formula & case & method & remark & result \\
\hline
Si$_{3}$H$_{8}$* → SiH$_{3}$SiH$_{2}$* + SiH$_{3}$* on the Ni/Si-terminated NiSi(111) surface with 0.6 iPr-dad nm⁻² preadsorbed & 1.54 nm² cell, iPr-dad: 1,4-diisopropyl-1,4-diazabutadiene & harmonic transition-state theory on RPBE//rev-vdW-DF2 & a lower path, on which other bonds change too, may exist & log10 k$_{b}$ (s⁻¹ per site, unit coverages) at 300 °C -8.1; log10 of the reactive sticking coefficient at 300 °C, neglecting site blocking by the layer -15.9 \\
TiN(111), with a full layer of NH in the places of the next N & F atom (bonded to Ti of the surface; accepting an H bond from N; one of 2 alike) of reacted F2 (split into 2 × F (on Ti)), coverage 1.08 per nm² & PBEsol ΔSCF on r2SCAN+rVV10 geometries & not checked against measurements; an idealized termination; other products may be lower & F 1s XPS BE shift (ref. F bonded to F in F$_{2}$ gas, adsorbate-free surface WF added) -10.45 eV \\
the reaction CH3CH2OH* → CH2CH2OH* + H* on Ru(0001) precovered with 2.5 acac per nm² & 1.59 nm² cell, acac: acetylacetonate & harmonic transition-state theory on optB88-vdW//rev-vdW-DF2 & the same calculation in rev-vdW-DF2 missed its lab check on clean surfaces' barriers; any barrier to entering the layer is left out & log10 of the reactive sticking coefficient at 300 °C, neglecting site blocking by the layer -2.9 \\
gaseous CrO2(OEt)2 & name: diethoxodioxochromium & B2GP-PLYP-D3(BJ)//ωB97X-D3(BJ) & not checked against measurements; the double hybrid and the other functionals disagree; spin-contaminated; the ion is at best metastable & adiabatic ionization potential 12.77 eV \\
bare C54-TiSi2(001) & surface Ti atom (bonded to H and 8 Si, and to C of the adsorbate; level with the adsorbate-free surface's top heavy atom) beside intact adsorbed Ta(NtBu)(NEt2)3, coverage 0.64 per nm² & RPBE ΔSCF on r2SCAN+rVV10 geometries & its lab check passed, but had no case like this; the thin slab distorts; the surface is metastable, as it has a lower form; partly dissociated, with a bond stretched by over 18%; its calibration, in a metal, may not carry over; at best metastable, as a reacted form is lower; a bond of the surface opens & Ti 2p3/2 binding energy (referenced to the Fermi level, calibrated to one measured line) 453.74 eV \\
H_i in a-In-W-O (In:W = 14:1) & 156-atom sample no. 6 & r2SCAN + transition-state theory & a learned potential made the glass; the activation energy is too high, to judge by measurements on In-Ga-Zn oxides & activation energy for defect diffusion (charge +1, 100–400 °C) 1.42 eV; base-10 logarithm of the diffusivity prefactor D$_{0}$ in cm²/s in the +1 charge state, 100–400 °C -1.9 \\
HfSe$_{2}$ monolayer supported on a polar α-In$_{2}$Se$_{3}$-like Ga$_{2}$Se$_{3}$ monolayer & 1×1 on 1×1 cells, the polar layer strained to fit, as the polar layer's dipole switches from away from HfSe2 to toward it & rev-vdW-DF2 & not checked against measurements; rough, as the gap is nearly or fully closed; sensitive to the choice of valence shells & area-normalized energy change 0.64 meV/Å^2 \\
HfF$_{4}$(100) facet & ligand transfer F* + CCl4 → Cl* + CFCl3, which hands Cl to a top Hf atom (originally bonded to 6 F), 1.52 nm² cell & ωB97M-V//r2SCAN+rVV10 & not checked against measurements & adsorption energy before reaction (negative if bound) -0.45 eV; reaction energy from the separated reactants to the separated products 0.01 eV; reaction energy from the separated reactants to the adsorbed products, before desorption -0.20 eV; energy change on desorption of the gaseous product 0.21 eV \\
reactant complex of the gas-phase reaction Al(CH3CH(CH3)O)(CH3)2 + SiCl(OSiH3)3 → Al(CH3CH(CH3)O)(CH3)Cl + Si(CH3)(OSiH3)3 & singlet; second reactant: a molecular model of a chloride; surface modeled: silica & ωB97X-D3(BJ) & - & silicon–carbon distance for the bond that the reaction forms 3.88 Å; MBO of the Si–C bond that forms in the reaction 0.00 \\
the reactant complex of the gas-phase protolysis MoH2(EtCp)2 + HI → MoH(EtCp)2I + H2 & singlet & PBE0-D3(BJ)//ωB97X-D3(BJ) & not checked against measurements & H$_{rel}$ (298 K, separated reactants as zero) -41.2 kJ/mol \\
rock-salt AlN co-doped with 12.5 at.% Sr and 12.5 at.% Hf (cation basis) & stress-free, one quasi-random Al36Sr6Hf6N48 cell & DFT-PBEsol & the same calculation in r2SCAN+rVV10 missed its lab check & ΔE relative to wurtzite 261.1 meV per formula unit \\
product complex of the gas-phase reaction Hf(MeCp)2(CH3)2 + Si(OH)(CH3)(OSiH3)2 → Hf(OSi(CH3)(OSiH3)2)(MeCp)(CH3)2 + MeCpH & singlet; second reactant: a molecular model of a silanol beside a methyl; surface modeled: a low-k organosilicate; MeCpH: 1-methylcyclopentadiene & PW6B95-D3(BJ)//ωB97X-D3(BJ) & not checked against measurements & H$_{rel}$ (298 K, separated reactants as zero) -42.0 kJ/mol \\